DFT results

When orthorhombic Cu$_2$PtY$_6$ (#71) is calculated with r2SCAN meta-GGA, the width of the hyperbolic frequency range is 0.00 eV and the interband ε$_2$ averaged over 800–2500 nm is 35. We ran r2SCAN meta-GGA on Sr3Si8P14 (P21/c) and found that its mean atoms-in-molecules (AIM) basin volume for Sr is 19.9 Å3, its mean atoms-in-molecules (AIM) basin volume for Si is 10.4 Å3 and its mean atoms-in-molecules (AIM) basin volume for P is 28.5 Å3.